Calculated properties

- triclinic Sn₄Ge₁₀SiC (P1, No. 1), biaxially strained by -1.5% in the (001) plane: HSE theoretical band-gap energy 0.20 eV
- ReF6 (R-3), at 1 GPa: r2SCAN+D3(BJ) maximum spin magnetic moment on a single atom 0.530 μB
- cubic WIrCoCu (F-43m, No. 216), pressure: 2 GPa: r²SCAN electronic density of states near the Fermi level (within about 0.2 eV) 0.549 states/eV per atom, average Fermi velocity 3.139 10⁵ m/s, spin polarization P close to the Fermi level 64.60 %, maximum spin magnetic moment on a single atom 1.389 μB
- rhombohedral V₄Cr (R-3m, No. 166): AM05 electronic density of states near the Fermi level (within about 0.2 eV) 1.399 states/eV per atom
- trigonal HgBi₂ (P-3m1, No. 164): HSE (remark: doubtful: it relaxed to a cell whose proportions differ from the given one's by over 8%) formation energy per atom 0.04 eV/atom
- Sb4S2SeTe3 (Imm2): HSE (remark: doubtful: it includes the strain energy of another functional's geometry) formation energy per atom 0.11 eV/atom
- tetragonal SrCu₂S₄ (I4₁/a, No. 88): MACE-MPA-0 (machine-learned potential) formation energy per atom -0.62 eV/atom
- triclinic ordered Zn₀.₅Hg₀.₅GeP₁.₅As₀.₅ (P1, No. 1): GGA-PBEsol orientationally averaged effective hole mass (harmonic average) 0.131 m_0
- hexagonal Zr₃IrCoNiAl₃ (P-6, No. 174), biaxially strained by +3.6% in the (0001) plane: BLYP electronic density of states near the Fermi level (within about 0.2 eV) 0.502 states/eV per atom
- orthorhombic TaVW₆ (Cmmm, No. 65): PET-OMat-S (machine-learned potential) Voigt–Reuss–Hill shear modulus 104.2 GPa, VRH Young's modulus 276.8 GPa, Poisson's ratio νH in the Hill approximation 0.328, polycrystalline longitudinal sound velocity 4.857 km s⁻¹, vt (polycrystal) 2.457 km s⁻¹, θD from elastic constants 325.1 K
- SrAuTeF (P4/nmm): CAM-B3LYP cell volume per atom 22.9 Å3/atom
- hexagonal FeCo₄Pd (P6/mmm, No. 191): rVV10 electronic density of states near the Fermi level (within about 0.2 eV) 0.864 states/eV per atom, spin polarization P close to the Fermi level -68.09 %, Voigt–Reuss–Hill shear modulus 67.21 GPa, VRH Young's modulus 179.9 GPa, C11 322.0 GPa, C12 135.1 GPa
- cubic V₂MoFe (Fm-3m, No. 225): MACE-MPA-0 (machine-learned potential) softest optical mode frequency at q = 0 (negative if unstable) 234.0 cm-1
- Ga2O3 (Pnma), +2.25% uniaxial strain along [100]: EV93 theoretical band-gap energy 1.89 eV; vs observed: unstrained Ga2O3 (β): band gap 4.6 eV (bulk sample, REELS)
- orthorhombic GaAlO₃ (Cmcm, No. 63): AM05 (remark: doubtful: it includes the strain energy of another functional's geometry) formation energy per atom -2.25 eV/atom
- Pd2Pt2Cu (Cmcm): SevenNet-0 (machine-learned potential) cell volume per atom 14.8 Å3/atom
- monoclinic ordered SrMgSi₀.₅Sn₀.₅ (P2₁/m, No. 11): r²SCAN theoretical band-gap energy 0.00 eV
- monoclinic In₂Hf₂O₇ (C2/m, No. 12): HSE average distance from the In site to its 4 nearest neighbors 2.174 angstrom
- rutile tin(IV) oxide (P4₂/mnm, No. 136), +1.6% uniaxial deformation along [110], cell otherwise fixed: r2SCAN+rVV10 strain energy 3.953 meV atom⁻¹, σ_uniaxial (tensile > 0) 6.451 GPa
- hexagonal ThBi (P6₃/mmc, No. 194): PET-MAD-S 1.6 (machine-learned potential) K0 52 GPa
- trigonal Cu₂Al₃ (P-3m1, No. 164), uniaxially strained by +1.6% along [1-100]: HSE electronic density of states near the Fermi level (within about 0.2 eV) 0.190 states/eV per atom
- monoclinic BaCdGeS₄ (P2₁/m, No. 11): DSH theoretical Eg^dir 3.619 eV, median of the optical transition energies 7.651 eV; vs observed: BaCdGeS4 (orthorhombic, Fdd2): band gap 2.58 eV
- rhombohedral La₂PbHfO₆ (R3, No. 146), constrained to the La₂PbTiO₆ lattice: r²SCAN median of the optical transition energies 7.802 eV
- HfCoPdIn (F-43m): BEEF-vdW (remark: doubtful) magnetic moment 0.18 Bohr magnetons per atom